formula  space group  method  result
Ca2InTaO6  C2/m  r²SCAN  mean Bader atomic volume of calcium 12.1 Å³; mean Bader atomic volume of indium 11.2 Å³; mean Bader atomic volume of tantalum 8.8 Å³; mean Bader atomic volume of oxygen 13.7 Å³
Ta2VRh5  Pbam  r²SCAN  mean Bader atomic volume of tantalum 12.7 Å³; mean Bader atomic volume of vanadium 9.9 Å³; mean Bader atomic volume of rhodium 16.3 Å³
La3Mg4Ni4  Immm  r²SCAN  mean Bader atomic volume of lanthanum 24.1 Å³; mean Bader atomic volume of magnesium 8.3 Å³; mean Bader atomic volume of nickel 31.4 Å³
Pt6AuSn  P4/mmm  r²SCAN  mean Bader atomic volume of platinum 16.6 Å³; mean Bader atomic volume of gold 15.9 Å³; mean Bader atomic volume of tin 13.0 Å³
Ra3ThS7  Imm2  r2SCAN+rVV10  mean Bader atomic volume of radium 30.4 Å³; mean Bader atomic volume of thorium 20.2 Å³; mean Bader atomic volume of sulfur 30.4 Å³
GaAl2(PO4)3  C2  r²SCAN  mean Bader atomic volume of gallium 8.6 Å³; mean Bader atomic volume of aluminum 3.5 Å³; mean Bader atomic volume of phosphorus 2.7 Å³; mean Bader atomic volume of oxygen 17.4 Å³
Sr2CuAl7  P-4m2  r²SCAN  mean Bader atomic volume of strontium 19.3 Å³; mean Bader atomic volume of copper 22.3 Å³; mean Bader atomic volume of aluminum 21.8 Å³
K2Au2PaTe4  C2/m  r2SCAN+rVV10  mean Bader atomic volume of potassium 22.0 Å³; mean Bader atomic volume of gold 28.4 Å³; mean Bader atomic volume of protactinium 22.1 Å³; mean Bader atomic volume of tellurium 42.3 Å³
CoTiV4O12  C2  r2SCAN+U  mean Bader atomic volume of cobalt 10.1 Å³; mean Bader atomic volume of titanium 6.8 Å³; mean Bader atomic volume of vanadium 7.7 Å³; mean Bader atomic volume of oxygen 15.8 Å³
Ir3Te4S2  C2/m  r²SCAN  mean Bader atomic volume of iridium 18.9 Å³; mean Bader atomic volume of tellurium 24.4 Å³; mean Bader atomic volume of sulfur 20.3 Å³
ZnCr2(PO4)2  C2/c  r2SCAN+U  mean Bader atomic volume of zinc 10.8 Å³; mean Bader atomic volume of chromium 11.5 Å³; mean Bader atomic volume of phosphorus 2.8 Å³; mean Bader atomic volume of oxygen 14.8 Å³
La3CO2  P-3m1  r²SCAN  mean Bader atomic volume of lanthanum 21.2 Å³; mean Bader atomic volume of carbon 18.7 Å³; mean Bader atomic volume of oxygen 14.9 Å³
SrRhAl2  Cmcm  r²SCAN  mean Bader atomic volume of strontium 20.6 Å³; mean Bader atomic volume of rhodium 36.6 Å³; mean Bader atomic volume of aluminum 15.6 Å³
W3Mo  Fm-3m  r²SCAN  mean Bader atomic volume of tungsten 16.2 Å³; mean Bader atomic volume of molybdenum 14.7 Å³
La3Ag2Al7  R-3m  r²SCAN  mean Bader atomic volume of lanthanum 23.4 Å³; mean Bader atomic volume of silver 24.5 Å³; mean Bader atomic volume of aluminum 19.2 Å³
C7H7NO5S  P-1  r2SCAN+rVV10  mean Bader atomic volume of carbon 10.2 Å³; mean Bader atomic volume of hydrogen 5.7 Å³; mean Bader atomic volume of oxygen 16.7 Å³; mean Bader atomic volume of nitrogen 7.1 Å³; mean Bader atomic volume of sulfur 5.6 Å³
Pd6InBi  P4/mmm  r²SCAN  mean Bader atomic volume of palladium 16.5 Å³; mean Bader atomic volume of indium 14.8 Å³; mean Bader atomic volume of bismuth 18.3 Å³
C20H16Br2CuN8O8  P-1  r2SCAN+rVV10  mean Bader atomic volume of copper 10.2 Å³; mean Bader atomic volume of carbon 8.6 Å³; mean Bader atomic volume of oxygen 17.1 Å³; mean Bader atomic volume of nitrogen 13.2 Å³; mean Bader atomic volume of hydrogen 4.4 Å³; mean Bader atomic volume of bromine 31.4 Å³
Ca2ScWO6  C2/m  r2SCAN+U  mean Bader atomic volume of calcium 12.0 Å³; mean Bader atomic volume of scandium 8.1 Å³; mean Bader atomic volume of tungsten 9.5 Å³; mean Bader atomic volume of oxygen 13.4 Å³
Tl2Sr2USe6  C2/m  r2SCAN+rVV10  mean Bader atomic volume of thallium 32.2 Å³; mean Bader atomic volume of strontium 19.7 Å³; mean Bader atomic volume of uranium 18.9 Å³; mean Bader atomic volume of selenium 37.9 Å³
YCoB4  Pbam  r²SCAN  mean Bader atomic volume of yttrium 12.2 Å³; mean Bader atomic volume of cobalt 10.1 Å³; mean Bader atomic volume of boron 8.7 Å³
Ag3ReBr7  Cm  r2SCAN+rVV10  mean Bader atomic volume of silver 22.8 Å³; mean Bader atomic volume of rhenium 15.1 Å³; mean Bader atomic volume of bromine 32.1 Å³
SrPtAl2Ge  I4mm  r²SCAN  mean Bader atomic volume of strontium 17.9 Å³; mean Bader atomic volume of platinum 35.4 Å³; mean Bader atomic volume of aluminum 8.8 Å³; mean Bader atomic volume of germanium 29.8 Å³
Cd2PaPuO8  Cmmm  r²SCAN  mean Bader atomic volume of cadmium 14.3 Å³; mean Bader atomic volume of protactinium 16.6 Å³; mean Bader atomic volume of plutonium 13.3 Å³; mean Bader atomic volume of oxygen 14.2 Å³